crystal  space group  case  method  remark  CBM effective mass [m₀]
Zn2Al2O5  P63/mmc  -1% biaxial strain in the (10-10) plane  GGA-PBEsol  -  0.30
InAl3N4  P3m1  -  DFT-LDA  -  0.27
YGe2SbTe5  P3m1  at 2 GPa  rev-vdW-DF2  doubtful  0.39
B3BiAsSb  P3m1  -  GGA-PBEsol  -  0.29
ordered Sn0.1Si0.4Ge0.5  Cm  +0.8% uniaxial strain parallel to [001]  GFN1-xTB (tight binding)  doubtful  0.35
Li2SiO3  Cmc21  -  GGA-PBE  -  0.57
W2Se3S  Cm  -  r2SCAN+rVV10  doubtful  0.54
Sc2AlN3  P-3m1  -  DFT-LDA  doubtful: the gap is so narrow that the bands may be inverted  0.29
CdF2  -  atomically thin sheet  WC  -  0.56
TiSiO4  C2  -  revPBE  doubtful  6.89
In3GaSe3S  -  sheet  GGA-PBE  -  0.18
PtZrTiS6  -  atomically thin sheet  r2SCAN meta-GGA  -  1.26